DFT results

Crystal  Symmetry  Method  Remark  Result
ZrNb3Sn2C2  P3m1  r²SCAN  -  free-carrier plasma frequency 4.80 eV; root mean square (RMS) electron velocity on the Fermi surface 5.22 ×10⁵ m/s; resistivity–mean free path product (ρλ) 13.3 ×10⁻¹⁶ Ω m²; minimum plasma energy ħω_p 2.77 eV; highest plasma frequency ω$_{p}$ in any direction 5.54 eV; figure of merit ρλ along the optimal transport axis 10.3 ×10⁻¹⁶ Ω m²
K2NaPuF6  P21/c  r2SCAN+U  -  mean atomic volume 17.3 Å³ per atom
tetragonal copper nickel rhodium fluoride (CuNiRhF$_{6}$)  P4$_{2}$nm, #102  r2SCAN+U  -  VBM offset between the two spin channels 0.66 eV; fully spin-polarised energy range at the bottom of the conduction band 0.57 eV
hexagonal magnesium palladium arsenide (MgPd$_{6}$As$_{4}$)  P$\bar{6}$m2, #187  r²SCAN  -  elastic constant C$_{11}$ 180 GPa; elastic constant C$_{12}$ 129 GPa; elastic constant C$_{13}$ 116 GPa; elastic constant C$_{33}$ 152 GPa; elastic constant C$_{44}$ 7.0 GPa
monoclinic intermetallic Ca$_{5}$Ni$_{4}$  C2/m, #12  r²SCAN  metallic, and in good metals electrons carry most of the heat  ratio of bulk modulus to shear modulus 2.09; longitudinal wave velocity 4.25 km s⁻¹; transverse wave speed c$_{T}$ 2.30 km s⁻¹; average elastic wave velocity v$_{m}$ 2.56 km s⁻¹; T$_{D}$ 269 K; theoretical minimum κ$_{L}$ 0.61 W/(m·K)
monoclinic cesium potassium thallium chloride (Cs$_{2}$K$_{3}$TlCl$_{6}$)  C2/m, #12  r2SCAN+rVV10  -  electron mass parallel to the b-axis 0.61 mₑ; effective mass of electrons along the ab-plane normal 1.2 mₑ; effective electron mass in the a direction 3.0 mₑ
Sc8CTe4S3  R-3m  r²SCAN  -  interband imaginary permittivity ε″ at 3 eV 7.9; interband imaginary permittivity ε″ at 5 eV 8.2
monoclinic barium iridium oxide (Ba$_{6}$IrO$_{2}$)  C2/c, #15  r2SCAN+rVV10  -  mean atoms-in-molecules (AIM) charge on Ba 0.84 e; mean atoms-in-molecules (AIM) charge on Ir -2.10 e; mean atoms-in-molecules (AIM) charge on O -1.46 e
orthorhombic rubidium copper gold oxide (Rb$_{7}$CuAu$_{4}$O$_{2}$)  Immm, #71  r²SCAN  -  absolute value of eQV_zz/h at the oxygen nucleus 3.30 MHz; highest O NQR frequency 0.988 MHz
PdInTiTe3  P21/m  r2SCAN+rVV10  -  DOS(E$_{F}$) (with SOC) 0.41 per eV per atom
trigonal intermetallic La$_{6}$RhIr  P$\bar{3}$1c, #163  r²SCAN  -  La 5d orbital occupancy per atom 2.1; La 5d-band center vs. E$_{F}$ (occupied states) -1.60 eV; La 4f orbital occupancy per atom 0.1; La 4f-band center vs. E$_{F}$ (occupied states) -1.96 eV; Rh 4d orbital occupancy per atom 8.3; Rh 4d-band center vs. E$_{F}$ (occupied states) -2.99 eV
C16H19IO3S  P-1  r2SCAN+rVV10  -  m$_{h}$* (∥ b) 0.99 mₑ